{"formula": "Sn3PtS5Se3", "sg": "P3m1", "case": "Pb substituting for Sn (site 2 of 3), 1 in 9", "xc": "r2SCAN+D3(BJ)", "lattice parameter a [angstrom]": 3.702, "mean dopant-site bond length (CN = 6) [angstrom]": 2.666, "volume change per atom [%]": 0.405}
{"formula": "rhombohedral Al7P5As2", "sg": "R3m", "case": "Ge on the As site (Ge_As) (site 1 of 2), sublattice concentration 1/8", "xc": "PET-OMat-S (machine-learned potential)", "substitution energy [eV]": 1.76}
{"formula": "Sn5Te6", "sg": "C2/m", "case": "P substituting for Te (site 1 of 2), 1 in 18", "xc": "HSE06", "substitution energy [eV]": 1.07}
{"formula": "InGa3As4", "sg": "P3m1", "case": "Si substituting for In, 1 in 4", "xc": "r2SCAN+rVV10", "remark": "doubtful: it includes the strain energy of another functional's geometry", "substitution energy [eV]": 1.12}